Calculated properties

gaseous AlMe3(thf), name: trimethyl(tetrahydrofuran)aluminium | PBE0-D3(BJ)//ωB97X-D3(BJ) (remark: not checked against measurements) | ionisation energy (vertical): 8.46 eV | first adiabatic ionization energy: 7.52 eV